GaMn<sub>2</sub>Ti in Fm-3m, (001) plane strained biaxially by -2.4% | DFT-LDA (remark: doubtful) | DOS near E<sub>F</sub> (about ±0.2 eV): 0.708 states/eV per atom | Fermi velocity averaged over the Fermi surface: 1.712 10⁵ m/s | degree of spin polarisation around E<sub>F</sub>: -72.24 % | largest atomic spin magnetic moment: 1.776 Bohr magnetons
YLa<sub>3</sub>O in Pm-3m | DFT (PBEsol) | DOS near E<sub>F</sub> (about ±0.2 eV): 0.840 states/eV per atom | polycrystalline shear modulus in the Voigt-Reuss-Hill approximation: 32.90 GPa | isotropic Young's modulus in the Voigt–Reuss–Hill (VRH) scheme: 82.96 GPa | C<sub>11</sub>: 92.16 GPa | C<sub>12</sub>: 40.68 GPa | C<sub>44</sub>: 38.76 GPa
AuLuSi in P6<sub>3</sub>/mmc, lattice parameters set to LaAuSi values | HSE12 | DOS near E<sub>F</sub> (about ±0.2 eV): 0.349 states/eV per atom
In<sub>3</sub>PtLa in I4mm, (001) plane strained biaxially by -1% | DFT-LDA | DOS near E<sub>F</sub> (about ±0.2 eV): 0.487 states/eV per atom
cubic perovskite strontium ferrate(IV) in Pm-3m, +3% uniaxial deformation along [001] | DFT (PBEsol) | DOS near E<sub>F</sub> (about ±0.2 eV): 0.224 states/eV per atom | degree of spin polarisation around E<sub>F</sub>: -29.41 % | largest atomic spin magnetic moment: 2.718 Bohr magnetons | energy relative to the unstrained structure: 6.849 meV/atom | tension-positive uniaxial stress: 6.454 GPa; vs experiment: unstrained SrFeO3 (cubic perovskite, Pm-3m): ordered moment 2.7 μB (for Fe, 77 K, stoichiometric, helical order)
Au<sub>4</sub>PtBa in Cmmm, under 4 GPa pressure | r2SCAN meta-GGA | DOS near E<sub>F</sub> (about ±0.2 eV): 0.273 states/eV per atom
tantalum disilicide (TaSi<sub>2</sub>) in Cmcm | DFT-LDA | DOS near E<sub>F</sub> (about ±0.2 eV): 0.409 states/eV per atom
Ti3MoIr2 in Cmmm, +1% biaxial strain in the (001) plane, other dimensions held | HISS | DOS near E<sub>F</sub> (about ±0.2 eV): 0.112 states/eV per atom | energy relative to the unstrained structure: 5.714 meV/atom | mean biaxial stress (tension positive): 6.108 GPa
AuNi in P4/nmm, under 2 GPa pressure | DFT (PBEsol) | DOS near E<sub>F</sub> (about ±0.2 eV): 1.052 states/eV per atom | Fermi velocity averaged over the Fermi surface: 2.376 10⁵ m/s | degree of spin polarisation around E<sub>F</sub>: -62.81 % | largest atomic spin magnetic moment: 0.513 Bohr magnetons
SnSTe in C2/m, +1.6% biaxial strain in the (100) plane | DFT-LDA | DOS near E<sub>F</sub> (about ±0.2 eV): 0.332 states/eV per atom | energy relative to the unstrained structure: 3.158 meV/atom | mean biaxial stress (tension positive): 1.178 GPa
Pd<sub>2</sub>SrP<sub>2</sub> in I4/mmm | DFT-LDA | DOS near E<sub>F</sub> (about ±0.2 eV): 0.358 states/eV per atom
Y<sub>3</sub>C<sub>2</sub> in R-3m | optB88-vdW | DOS near E<sub>F</sub> (about ±0.2 eV): 0.355 states/eV per atom
GaAsTe<sub>2</sub> in R-3m | WC | DOS near E<sub>F</sub> (about ±0.2 eV): 0.186 states/eV per atom | Fermi velocity averaged over the Fermi surface: 5.345 10⁵ m/s
Pd5Ge in C2/m | DFT (PBEsol) | DOS near E<sub>F</sub> (about ±0.2 eV): 0.635 states/eV per atom
Ag<sub>2</sub>CuSr<sub>3</sub>As<sub>3</sub> in R32 | r²SCAN+D4 | DOS near E<sub>F</sub> (about ±0.2 eV): 0.131 states/eV per atom
AlZn<sub>2</sub>MgCa in I-4m2, biaxially strained by +1.5% in the (001) plane, cell otherwise fixed | DFT (PBEsol) | DOS near E<sub>F</sub> (about ±0.2 eV): 0.496 states/eV per atom | energy relative to the unstrained structure: 3.297 meV/atom | mean biaxial stress (tension positive): 1.665 GPa
Ta3Ru4Cu in Pmmm | DFT-LDA | DOS near E<sub>F</sub> (about ±0.2 eV): 0.346 states/eV per atom
VAg in Pmma | MS-B86bl | DOS near E<sub>F</sub> (about ±0.2 eV): 0.921 states/eV per atom | Fermi velocity averaged over the Fermi surface: 3.056 10⁵ m/s
CuZn<sub>2</sub> in P4/nmm | TPSS | DOS near E<sub>F</sub> (about ±0.2 eV): 0.214 states/eV per atom
V<sub>2</sub>TaC<sub>2</sub> in R-3m | DFT (PBEsol) | DOS near E<sub>F</sub> (about ±0.2 eV): 0.521 states/eV per atom | polycrystalline shear modulus in the Voigt-Reuss-Hill approximation: 140.7 GPa | isotropic Young's modulus in the Voigt–Reuss–Hill (VRH) scheme: 356.5 GPa | C<sub>11</sub>: 497.6 GPa | C<sub>12</sub>: 114.3 GPa | C<sub>13</sub>: 155.5 GPa
Ga<sub>2</sub>Mg in R-3m | r2SCAN meta-GGA | DOS near E<sub>F</sub> (about ±0.2 eV): 0.453 states/eV per atom | Fermi velocity averaged over the Fermi surface: 9.271 10⁵ m/s | orientationally averaged unscreened plasma frequency: 7.338 eV | ab-plane unscreened plasma frequency: 7.851 eV | Drude plasma energy ħω_p along the c axis: 6.186 eV | ⟨ρλ⟩ (orientational average): 9.431 10⁻¹⁶ Ω m²
distrontium copper trioxide (Sr<sub>2</sub>CuO<sub>3</sub>) in Immm, biaxially strained by +2.4% in the (001) plane, cell otherwise fixed | LAK | DOS near E<sub>F</sub> (about ±0.2 eV): 0.116 states/eV per atom
Sc<sub>3</sub>GeSe<sub>2</sub> in Immm, uniaxially strained by +3% along [100], zero transverse strain | TM | DOS near E<sub>F</sub> (about ±0.2 eV): 0.342 states/eV per atom | energy relative to the unstrained structure: 7.590 meV/atom | tension-positive uniaxial stress: 4.214 GPa
TiTaGe in Fmmm | r2SCAN meta-GGA | DOS near E<sub>F</sub> (about ±0.2 eV): 0.575 states/eV per atom | orientationally averaged unscreened plasma frequency: 3.731 eV | ⟨ρλ⟩ (orientational average): 14.27 10⁻¹⁶ Ω m²
V3Mo2Rh in P4/mmm | HSEsol+SOC | DOS near E<sub>F</sub> (about ±0.2 eV): 0.455 states/eV per atom
L21 GaCo<sub>2</sub>Ta, (001) plane strained biaxially by -2.4% | DFT-LDA | DOS near E<sub>F</sub> (about ±0.2 eV): 0.894 states/eV per atom | Fermi velocity averaged over the Fermi surface: 2.227 10⁵ m/s | degree of spin polarisation around E<sub>F</sub>: 1.87 % | largest atomic spin magnetic moment: 0.536 Bohr magnetons
AlGa<sub>4</sub>N<sub>4</sub>As in I-4m2, under 5 GPa pressure | r2SCAN meta-GGA | DOS near E<sub>F</sub> (about ±0.2 eV): 0.067 states/eV per atom
ZnNi<sub>2</sub>Sc<sub>3</sub> in P4/mmm, (100) plane strained biaxially by -1.2% | DFT (PBEsol) | DOS near E<sub>F</sub> (about ±0.2 eV): 0.641 states/eV per atom | energy relative to the unstrained structure: 2.506 meV/atom | mean biaxial stress (tension positive): -1.878 GPa
WV<sub>4</sub>Ti in F-43m, (001) plane strained biaxially by +2% | TM | DOS near E<sub>F</sub> (about ±0.2 eV): 1.429 states/eV per atom | energy relative to the unstrained structure: 6.196 meV/atom | mean biaxial stress (tension positive): 3.507 GPa
W<sub>3</sub>Ta in Immm, (001) plane strained biaxially by -2% | r2SCAN meta-GGA | DOS near E<sub>F</sub> (about ±0.2 eV): 0.356 states/eV per atom | Fermi velocity averaged over the Fermi surface: 8.060 10⁵ m/s | energy relative to the unstrained structure: 20.92 meV/atom | mean biaxial stress (tension positive): -10.40 GPa
AgLa3Y2 in P4/mmm | DFT (PBEsol) | DOS near E<sub>F</sub> (about ±0.2 eV): 1.527 states/eV per atom | polycrystalline shear modulus in the Voigt-Reuss-Hill approximation: 16.29 GPa | isotropic Young's modulus in the Voigt–Reuss–Hill (VRH) scheme: 42.84 GPa | C<sub>11</sub>: 64.57 GPa | C<sub>12</sub>: 16.83 GPa | C<sub>13</sub>: 35.17 GPa
Zr<sub>2</sub>HfTi in Cmmm | HSE12s | DOS near E<sub>F</sub> (about ±0.2 eV): 1.204 states/eV per atom | Fermi velocity averaged over the Fermi surface: 4.513 10⁵ m/s